Sn₄S₂Se₅Te (P3m1) / HSE / calculated band gap E_g 0.00 eV